Calculated properties

With r²SCAN, we obtain for YBO3 (space group P-1) (at 300 K) a 50% thermal conductivity accumulation frequency at 100 nm grain size of 83 1/cm and a 90% thermal conductivity accumulation frequency at 100 nm grain size of 229 1/cm. With r2SCAN+SOC, we obtain for holes in TmMoO4Cl (space group C2/m) an absolute Seebeck coefficient S(T = 300 K) at doping level N = 1e+18 cm⁻³ of 719 uV/K, an absolute Seebeck coefficient S(T = 300 K) at doping level N = 1e+19 cm⁻³ of 520 uV/K, an absolute Seebeck coefficient S(T = 300 K) at doping level N = 1e+20 cm⁻³ of 321 uV/K and an absolute Seebeck coefficient S(T = 300 K) at doping level N = 1e+21 cm⁻³ of 111 uV/K.